Simulation summary

Crystal & System & Method & Remark & Result \\
\hline
elementary step CHCHCCHCHC* → CCHCHCCHC* + H* over the silicon-terminated (021) facet of C49-phase TiSi$_{2}$ (axis convention a < c < b) & - & harmonic transition-state theory on rev-vdW-DF2 & this method missed its lab check on barriers; the surface itself rearranges & base-10 logarithm of the forward reaction rate constant in s⁻¹ at 200 °C 5.7; base-10 logarithm of the forward reaction rate constant in s⁻¹ at 300 °C 7.1; base-10 logarithm of the forward reaction rate constant in s⁻¹ at 400 °C 8.2 \\
reaction Cu(acac)2* → Cu(CH3C(O)CHC(CH2)O)(acac)* + H* on Al-terminated θ-CuAl2(001) precovered with 21.9 Cu per nm² & 1.83 nm² cell, acac: acetylacetonate & harmonic transition-state theory on optB88-vdW//rev-vdW-DF2 & the same calculation in rev-vdW-DF2 missed its lab check on clean surfaces' barriers; the surface itself rearranges; the layer rearranges into a lower form than its reference; an adsorbed state may be short-lived; it may split as it lands; counts from the reactant's rearranged layer; the top may be too high, as its layer is in a higher form than the reactant's; the layer is metastable; may be too fast, as any rise to the separated fragments isn't counted & base-10 logarithm of the forward reaction rate constant in s⁻¹ at 200 °C 2.9; base-10 logarithm of the forward reaction rate constant in s⁻¹ at 300 °C 4.4; base-10 logarithm of the forward reaction rate constant in s⁻¹ at 400 °C 5.5 \\
reaction of adsorbed cyclo[C(CC)CCC(CH)CHCH] with adsorbed O to adsorbed cyclo[C(C)CCC(CC)CHCH] and OH on Ru(10$\bar{1}$5) & - & harmonic transition-state theory on r2SCAN+rVV10//rev-vdW-DF2 & the same calculation in rev-vdW-DF2 missed its lab check on barriers & log10(k$_{f}$/s⁻¹) at 200 °C, per site at unit coverages -5.3; log10(k$_{f}$/s⁻¹) at 300 °C, per site at unit coverages -2.0; log10(k$_{f}$/s⁻¹) at 400 °C, per site at unit coverages 0.3; log10 of the reverse rate coefficient in s⁻¹ per surface site at 300 °C, for unit coverages of the reacting species 2.1 \\
reaction Sc(CH3NC(CH3)NCH2)(Me-amd)2* → Sc(Me-amd)2* + CH3NC(CH3)NCH2* on Al/Sc-terminated Al3Sc(111) & Me-amd: N,N'-dimethylacetamidinate & harmonic transition-state theory on rev-vdW-DF2 & this method missed its lab check on barriers; the barrier may be too low, as DFT didn't follow the whole path & base-10 logarithm of the forward reaction rate constant in s⁻¹ at 200 °C 6.8; base-10 logarithm of the forward reaction rate constant in s⁻¹ at 300 °C 7.8; base-10 logarithm of the forward reaction rate constant in s⁻¹ at 400 °C 8.5; log10 of the reverse rate coefficient in s⁻¹ per surface site at 300 °C, for unit coverages of the reacting species 4.2 \\
reaction IrCp(CO)2* + O* → IrCp(CO)* + CO2* on Ir(111) & - & harmonic transition-state theory on optB88-vdW//rev-vdW-DF2 & the same calculation in rev-vdW-DF2 missed its lab check on barriers; only an estimate, as no saddle converged & log10(k$_{f}$/s⁻¹) at 200 °C, per site at unit coverages 5.3; log10(k$_{f}$/s⁻¹) at 300 °C, per site at unit coverages 6.8; log10(k$_{f}$/s⁻¹) at 400 °C, per site at unit coverages 7.9 \\
elementary step CH$_{3}$C(CH$_{2}$)NC(CH$_{3}$)N* + * → CH$_{3}$C(CH$_{2}$)N* + CH$_{3}$CN* on Cu(111) & - & harmonic transition-state theory on r2SCAN+rVV10//rev-vdW-DF2 & the same calculation in rev-vdW-DF2 missed its lab check on barriers & base-10 logarithm of the forward reaction rate constant in s⁻¹ at 200 °C 3.0; base-10 logarithm of the forward reaction rate constant in s⁻¹ at 300 °C 4.9; base-10 logarithm of the forward reaction rate constant in s⁻¹ at 400 °C 6.2; log10 of the reverse rate coefficient in s⁻¹ per surface site at 300 °C, for unit coverages of the reacting species 7.7 \\
reaction Mo(CH2CHCH2)Cp(CO)2* → Mo(cyclo[CCHCHCHCH])(CH2CHCH2)(CO)2* + H* on Mo(110) precovered with 4.6 H per nm² & slab cell with a surface area of 1.75 nm² & harmonic transition-state theory on RPBE//rev-vdW-DF2 & a bond is so stretched that an adsorbate may be little more than its pieces; an adsorbed state may be short-lived; the barrier may be far too high, as the path may not begin at the reactant's lowest pose; may be too fast, as any rise to the separated fragments isn't counted & base-10 logarithm of the forward reaction rate constant in s⁻¹ at 200 °C -1.6; base-10 logarithm of the forward reaction rate constant in s⁻¹ at 300 °C 0.8; base-10 logarithm of the forward reaction rate constant in s⁻¹ at 400 °C 2.5 \\
breakdown of CH$_{2}$OH already adsorbed on Al/Co-terminated CoAl(110) into CH$_{2}$* and OH* & - & harmonic transition-state theory on rev-vdW-DF2 & this method missed its lab check on barriers & base-10 logarithm of the forward reaction rate constant in s⁻¹ at 200 °C 12.3; base-10 logarithm of the forward reaction rate constant in s⁻¹ at 300 °C 12.4; base-10 logarithm of the forward reaction rate constant in s⁻¹ at 400 °C 12.6; log10 of the reverse rate coefficient in s⁻¹ per surface site at 300 °C, for unit coverages of the reacting species 3.1 \\